{"compound": "intermetallic Ta4MnFe", "space_group": "P4/nmm", "method": "r2SCAN with spin-orbit coupling in second variation", "orbital magnetic moment of the most magnetic atom (r2SCAN) [μB]": 0.012}
{"compound": "VOF2", "space_group": "Pmma", "method": "r2SCAN+U+rVV10", "largest atomic magnetic moment [μB]": 0.87, "magnetisation μ0M [T]": 0.00, "energy of the lowest non-ferromagnetic order relative to the ferromagnetic state [meV per magnetic atom]": -17}
{"compound": "NbV5C3 (niobium vanadium carbide)", "space_group": "C2/m", "system": "(10-1) slab", "method": "DFT (r2SCAN)", "specific surface energy [J m-2]": 2.93}
{"compound": "Sc7Zr2S11 (scandium zirconium sulfide)", "space_group": "P-1", "method": "DFT (r2SCAN)", "bulk elastic modulus [GPa]": 92}
{"compound": "BaCaSi (barium calcium silicide)", "space_group": "P-62m", "system": "(11-21) slab", "method": "DFT (r2SCAN)", "specific surface energy [J m-2]": 0.66}
{"compound": "TaVO5 (tantalum vanadium oxide)", "space_group": "P4/n", "method": "the RPA on formation and cohesion (on r2SCAN's orbitals)", "RPA formation energy [eV per atom]": -2.63}
{"compound": "B2TeS2", "space_group": "P-1", "method": "r2SCAN+rVV10", "mass per unit volume [g/cc]": 3.64, "decomposition energy ΔEd (compound minus competing phases) [meV/atom]": 28, "cohesive energy per atom [eV per atom]": 4.62}
{"compound": "Fe3TiN4 (iron titanium nitride)", "space_group": "I-42m", "method": "DFT (r2SCAN)", "largest atomic magnetic moment [μB]": 3.13, "magnetisation μ0M [T]": 0.00, "absolute value of the spin polarization at EF [%]": 0.00}
{"compound": "CaNiAu5As3 (calcium nickel gold arsenide)", "space_group": "P1", "method": "DFT (r2SCAN)", "mean atomic volume [Å³ per atom]": 18.9}
{"compound": "NaCa6Ni3O12", "space_group": "C2", "method": "r2SCANh", "largest atomic magnetic moment [μB]": 1.99, "magnetisation μ0M [T]": 0.00, "energy of the lowest non-ferromagnetic order relative to the ferromagnetic state [meV per magnetic atom]": -1}
{"compound": "Co2IrSb (cobalt iridium antimonide)", "space_group": "I-4m2", "method": "r2SCAN with spin-orbit coupling in second variation", "orbital magnetic moment of the most magnetic atom (r2SCAN) [μB]": 0.052}
{"compound": "Ba2PF", "space_group": "Pnma", "method": "DFT (r2SCAN)", "E_f [eV per atom]": -2.29}
{"compound": "Rb3UTe4 (rubidium uranium telluride)", "space_group": "P2/c", "method": "hybrid DFT (HSE06)", "computed Eg [eV]": 1.28}
{"compound": "TiRu2", "space_group": "P-1", "method": "DFT (r2SCAN)", "net magnetization [Bohr magnetons per atom]": 0.00}
{"compound": "Li2TcCl6 (lithium technetium chloride)", "space_group": "P-31m", "method": "DFT (r2SCAN)", "mean atomic volume [Å³ per atom]": 20.5}
{"compound": "HoNiPb5", "space_group": "P21/m", "method": "DFT (r2SCAN)", "E_f [eV per atom]": -0.09}
{"compound": "AlSi6", "space_group": "C2/c", "method": "DFT (r2SCAN)", "mass per unit volume [g/cc]": 2.33, "decomposition energy ΔEd (compound minus competing phases) [meV/atom]": 40, "cohesive energy per atom [eV per atom]": 4.47, "density of states at the Fermi level [per eV per atom]": 0.08}
{"compound": "Ta3O4N", "space_group": "P-1", "method": "DFT (r2SCAN)", "remark": "the magnetic order is undecided", "largest atomic magnetic moment [μB]": 0.14, "magnetisation μ0M [T]": 0.02, "absolute value of the spin polarization at EF [%]": 32}
{"compound": "Hg4SiO4", "space_group": "P-1", "method": "r2SCAN+rVV10", "mass per unit volume [g/cc]": 9.44, "decomposition energy ΔEd (compound minus competing phases) [meV/atom]": 35, "cohesive energy per atom [eV per atom]": 3.34}
{"compound": "2H-SnS2", "space_group": "P-3m1", "method": "the RPA on formation and cohesion (on r2SCAN's orbitals)", "atomisation energy per atom within the random phase approximation (RPA) [eV per atom]": 3.46, "measured": "cohesive energy 3.49 eV per atom (heats of formation)"}
{"compound": "CuMoTe2S6", "space_group": "P-1", "method": "r2SCAN+rVV10", "net magnetization [Bohr magnetons per atom]": 0.00}
{"compound": "MnScN2", "space_group": "P4/mmm", "method": "DFT (r2SCAN)", "mass per unit volume [g/cc]": 5.10, "decomposition energy ΔEd (compound minus competing phases) [meV/atom]": 47, "cohesive energy per atom [eV per atom]": 5.54, "density of states at the Fermi level [per eV per atom]": 0.14}
{"compound": "Cu4AlP2 (copper aluminum phosphide)", "space_group": "Pmm2", "method": "r2SCAN+rVV10", "net magnetization [Bohr magnetons per atom]": 0.00}
{"compound": "AlV3S6 (aluminum vanadium sulfide)", "space_group": "P-1", "method": "DFT (r2SCAN)", "remark": "the magnetic order is undecided", "largest atomic magnetic moment [μB]": 1.91, "magnetisation μ0M [T]": 0.40, "absolute value of the spin polarization at EF [%]": 100}
{"compound": "Ca2SnS4", "space_group": "I-4", "system": "(100) surface", "method": "r2SCAN+rVV10", "ionisation energy [eV]": 4.60}
{"compound": "MnCoNi3Be2Si", "space_group": "P-4m2", "method": "DFT (r2SCAN)", "E_f [eV per atom]": -0.43}
{"compound": "LaTiRuO6", "space_group": "P312", "method": "r2SCAN+U", "bulk elastic modulus [GPa]": 149}
{"compound": "Cu3SF", "space_group": "Pbcm", "method": "HSE06+D3", "computed Eg^dir [eV]": 1.42, "mass per unit volume [g/cc]": 6.07}
{"compound": "intermetallic HfCrSn2", "space_group": "I4/mmm", "method": "DFT (r2SCAN)", "largest atomic magnetic moment [μB]": 3.49, "magnetisation μ0M [T]": 0.00, "absolute value of the spin polarization at EF [%]": 0.00, "energy of the lowest non-ferromagnetic order relative to the ferromagnetic state [meV per magnetic atom]": -300}
{"compound": "Bi2FeCrO6 (bismuth iron chromium oxide)", "space_group": "R3", "method": "r2SCAN+U", "E_f [eV per atom]": -1.69}
{"compound": "Rh2O3(II)-type Fe2O3", "space_group": "Pbcn", "method": "r2SCAN+U+rVV10", "modulus of rigidity [GPa]": 97, "Young's modulus E [GPa]": 255, "measured": "Fe2O3 (hematite, R-3c): shear modulus 91 GPa (298 K), Young's modulus 275 GPa"}
{"compound": "La2MoO6 (lanthanum molybdenum oxide)", "space_group": "I-42m", "method": "DFT (r2SCAN)", "net magnetization [Bohr magnetons per atom]": 0.00}